{"formula": "Zn2Zr3La2", "sg": "R3m, rhombohedral", "xc": "PET-MAD-S 1.6 (machine-learned potential)", "remark": "without LO-TO splitting", "top optical phonon [cm-1]": 209}